When the (110) face of NbNi2Al (P4/mmm) (9.8 Å thick film) is calculated with HSE, the calculated band gap is 0.00 eV. In experiments on bulk NbNi2Al (Heusler, Fm-3m), the band gap is 0 eV (a metal, no gap).